PBE+D3(BJ) gives trigonal ZrSn$_3$S$_4$Se$_4$ [P3m1] (under biaxial strain of -1.2% in the (0001) plane) a unit-cell edge length a of 3.679 Å, a lattice parameter c of 23.95 Å, a volumetric mass density of 5.274 g/cm3, a mean distance to the closest neighbouring atom of 2.623 Å, a shortest S–neighbor distance in the first coordination shell of 2.583 Å and a distance from S to its farthest first-shell neighbor of 2.589 Å. PBEsol predicts that Ba2ZrTiO6 [P4/mmm] (at 4 GPa) has a unit-cell edge length a of 5.708 Å, a lattice parameter c of 4.071 Å, a volumetric mass density of 6.381 g/cm3, a mean distance to the closest neighbouring atom of 2.158 Å, a shortest Ba–neighbor distance in the first coordination shell of 2.854 Å and a distance from Ba to its farthest first-shell neighbor of 2.867 Å. PBE+U predicts that rhombohedral Cr$_7$HgO$_{12}$ [R-3] has a unit-cell edge length a of 10.37 Å and a lattice parameter c of 6.678 Å. PBE predicts that Sr2TiNbO6 [P4/mmm] has a unit-cell edge length a of 4.007 Å, a lattice parameter c of 8.007 Å, a volumetric mass density of 5.322 g/cm3 and a mean distance to the closest neighbouring atom of 2.149 Å. r2SCAN gives monoclinic Co$_2$TiAl$_4$ [Cm] (uniaxially strained by -0.75% along [001]) a unit-cell edge length a of 9.182 Å, a unit cell dimension b of 2.858 Å, a lattice parameter c of 7.080 Å, a volumetric mass density of 4.897 g/cm3, a mean distance to the closest neighbouring atom of 2.493 Å and a shortest Co–neighbor distance in the first coordination shell of 2.438 Å. r2SCAN+D3(BJ) gives Hf2ZrTiS2Se6 [Cm] (+0.75% biaxial strain in the (100) plane) a unit-cell edge length a of 25.11 Å, a unit cell dimension b of 3.704 Å, a lattice parameter c of 6.412 Å, a volumetric mass density of 5.953 g/cm3, a mean distance to the closest neighbouring atom of 2.588 Å and a shortest Hf–neighbor distance in the first coordination shell of 2.540 Å. PBE gives rhombohedral Cr$_3$FeSi$_4$ [R3] (under biaxial strain of +2.4% in the (0001) plane) a unit-cell edge length a of 6.633 Å, a lattice parameter c of 7.734 Å, a volumetric mass density of 5.480 g/cm3, a mean distance to the closest neighbouring atom of 2.328 Å, a shortest Si–neighbor distance in the first coordination shell of 2.226 Å and a distance from Si to its farthest first-shell neighbor of 2.930 Å. PBEsol gives B35 FeGe (collinear AFM, moments changing sign from one (0001) plane to the next) a unit-cell edge length a of 4.917 Å, a lattice parameter c of 3.987 Å, a volumetric mass density of 7.666 g/cm3 and a mean distance to the closest neighbouring atom of 2.449 Å. Experimentally, FeGe (hexagonal, P6/mmm) has a = 5.003 Å (X-ray diffraction). PBE gives orthorhombic V$_3$Mn [Cmmm] (uniaxially strained by +1.2% along [001]) a unit-cell edge length a of 2.916 Å, a unit cell dimension b of 4.221 Å, a lattice parameter c of 8.239 Å, a volumetric mass density of 6.803 g/cm3, a mean distance to the closest neighbouring atom of 2.468 Å and a shortest Mn–neighbor distance in the first coordination shell of 2.436 Å. PBE predicts that orthorhombic ordered In$_{0.75}$Ga$_{0.25}$P$_{0.25}$Sb$_{0.75}$ [Pmm2] (uniaxially strained by +2.4% along [001]) has a unit-cell edge length a of 4.452 Å, a unit cell dimension b of 4.484 Å, a lattice parameter c of 13.01 Å, a volumetric mass density of 5.180 g/cm3, a mean distance to the closest neighbouring atom of 2.730 Å and a shortest In–neighbor distance in the first coordination shell of 2.660 Å. PBE+D3(BJ) gives monoclinic PCl$_5$ [P2$_1$/c] (remark: doubtful) a unit-cell edge length a of 6.359 Å, a unit cell dimension b of 11.68 Å, a lattice parameter c of 10.76 Å and a lattice parameter β (conventional cell) of 119.2 deg. PBEsol gives monoclinic RuFe [Cm] (under biaxial strain of +1% in the (001) plane) (remark: doubtful) a unit-cell edge length a of 8.534 Å, a unit cell dimension b of 2.599 Å, a lattice parameter c of 7.089 Å, a volumetric mass density of 10.97 g/cm3, a mean distance to the closest neighbouring atom of 2.497 Å and a shortest Fe–neighbor distance in the first coordination shell of 2.479 Å. PBE predicts that GeSi9 [I-4m2] has a unit-cell edge length a of 3.886 Å, a lattice parameter c of 27.47 Å, a volumetric mass density of 2.605 g/cm3 and a mean distance to the closest neighbouring atom of 2.375 Å. PBEsol gives Cs6ZnSnS6 [Cm] (+2.4% biaxial strain in the (100) plane) a unit-cell edge length a of 9.000 Å, a unit cell dimension b of 14.01 Å, a lattice parameter c of 8.372 Å, a volumetric mass density of 3.820 g/cm3, a mean distance to the closest neighbouring atom of 2.786 Å and a shortest Sn–neighbor distance in the first coordination shell of 2.394 Å. PBEsol predicts that monoclinic CoFe [Cm] (uniaxially strained by +1.6% along [100]) has a unit-cell edge length a of 8.993 Å, a unit cell dimension b of 2.768 Å, a lattice parameter c of 5.567 Å, a volumetric mass density of 8.694 g/cm3, a mean distance to the closest neighbouring atom of 2.409 Å and a shortest Fe–neighbor distance in the first coordination shell of 2.404 Å. Experimentally, unstrained CoFe (phase not stated) has a density of 8031 kg/m³, or 8.031 g/cm³. PBE gives gamma-TiCu [P4/nmm] (under 2 GPa) a unit-cell edge length a of 3.107 Å, a lattice parameter c of 5.899 Å, a volumetric mass density of 6.497 g/cm3, a mean distance to the closest neighbouring atom of 2.593 Å, a shortest Cu–neighbor distance in the first coordination shell of 2.555 Å and a distance from Cu to its farthest first-shell neighbor of 3.147 Å. When TiCu (amorphous) at ambient pressure is measured, the density is 6.25 g/cm³. When TiCu (γ, tetragonal, P4/nmm) at ambient pressure is measured, a = 3.13, c = 5.91 Å (X-ray powder diffraction).